According to r2SCAN, Si₂Se₃S (Fmm2) (remark: doubtful: it relaxed to a cell whose proportions differ from the given one's by over 8%; without LO-TO splitting) has a maximum zone-center phonon frequency (no LO-TO splitting) of 340 1/cm.
At the MEAM (force field) level, CuPt₄ (I4/m) (biaxially strained by +1.6% in the (001) plane) (remark: without LO-TO splitting) shows a maximum zone-center phonon frequency (no LO-TO splitting) of 168 1/cm.
At the PBEsol level, TiMo₇ (P4/mmm) (biaxially strained by -1% in the (001) plane) (remark: without LO-TO splitting) shows a maximum zone-center phonon frequency (no LO-TO splitting) of 305 1/cm.
According to PBEsol, PbBi₂TiO₆ (R3) (constrained to the PbBi₂ZrO₆ lattice) (remark: without LO-TO splitting) has a maximum zone-center phonon frequency (no LO-TO splitting) of 586 1/cm.